DFT results

HISS gives the GaZn2NO2 (100) surface (No. 36) (4.8 Å slab) a CBM depth below vacuum of 2.8 eV.